Computed values

ferroelectric lithium tantalate (R3c, #161) / HSE06 / calculated band gap Eg: 5.36 eV [measured: band gap 4.7 eV]
Hf6Zr2N (Fm-3m), (111) surface, 5.1 Å film / HSE06 / calculated band gap Eg: 0.00 eV
Ga5NPAs3 (Cm), (010) surface, 5.7 Å film / SG4 / calculated band gap Eg: 0.66 eV
tetragonal Ta2MoSi2(100) (P4/mbm, #127), d_slab = 9.8 Å / r2SCAN+SOC / calculated band gap Eg: 0.00 eV
tetragonal CaIrCoSi2 (I-4m2, #119) / HSEsol / calculated band gap Eg: 0.00 eV
PdNiGe2 (P21/m), (010) surface, 5.3 Å film / HSE06 / calculated band gap Eg: 0.00 eV
monoclinic GeSSe (P21/c, #14) / rev-vdW-DF2 / calculated band gap Eg: 1.46 eV
tetragonal La3Zn2Al(110) (P4/mmm, #123), d_slab = 5.2 Å / r2SCAN / calculated band gap Eg: 0.00 eV
tetragonal Ti5Ru4Cu(110) (P4/m, #83), d_slab = 14.4 Å / HISS / calculated band gap Eg: 0.00 eV
hexagonal RhCo3(0001) (P63/mmc, #194), d_slab = 4.1 Å / HSE03 / calculated band gap Eg: 0.00 eV
monoclinic Al2NP(010) (Cm, #8), d_slab = 5.2 Å / HISS / calculated band gap Eg: 2.05 eV
triclinic Al3InGa6P10 (P1, #1) / r2SCAN / calculated band gap Eg: 1.90 eV
rhombohedral Na2Li2SrP2(11-20) (R-3m, #166), d_slab = 11.1 Å / HSE06 / calculated band gap Eg: 1.54 eV
orthorhombic Mg2Cd3SeSTe3 (C2221, #20) / HSE06 / calculated band gap Eg: 2.03 eV
LaLu7Si8O28 (P1) / HSE06 / calculated band gap Eg: 6.85 eV
monoclinic Cd2ZnWO6 (P21/c, #14) / PBEsol / calculated band gap Eg: 2.36 eV
Zr3Mn2Zn (P4/mmm), (110) surface, 9.0 Å film / LDA / calculated band gap Eg: 0.00 eV
monoclinic Y6AuAg5 (P2/m, #10) / HSE06 / calculated band gap Eg: 0.00 eV
orthorhombic Hf2MoC2N (Imm2, #44) / r2SCAN+SOC / calculated band gap Eg: 0.00 eV
tetragonal MnFe2Ni (P4mm, #99) / HISS / calculated band gap Eg: 0.00 eV
monoclinic ScBiSe3 (P21/m, #11) / HSE06 / calculated band gap Eg: 1.58 eV
cubic ScAgZnAl(110) (F-43m, #216), d_slab = 4.5 Å / HSE06 / calculated band gap Eg: 0.00 eV
cubic Ag3ZnIn8(111) (Pm-3m, #221), d_slab = 11.3 Å / LDA / calculated band gap Eg: 0.00 eV
monoclinic Sc2Mn2Ga2C(100) (C2/m, #12), d_slab = 13.0 Å / HSE06 / calculated band gap Eg: 0.00 eV